Compound & Symmetry & Method & Remark & Formation energy [eV per atom] \\
\hline
Nb$_{4}$Mo$_{8}$IrRh$_{3}$ & Cm, #8 & PET-MAD-S 1.6 (machine-learned potential) & - & -0.17 \\
Cu$_{3}$AuInSb & R3m, #160 & DFT (PBEsol) & - & 0.01 \\
MoTaNbAlC$_{3}$ & Pm, #6 & BEEF-vdW & doubtful: it includes the strain energy of another functional's geometry & -0.22 \\
Cd$_{4}$AsSe$_{2}$I & I-4, #82 & PET-OMat-S (machine-learned potential) & - & -0.48 \\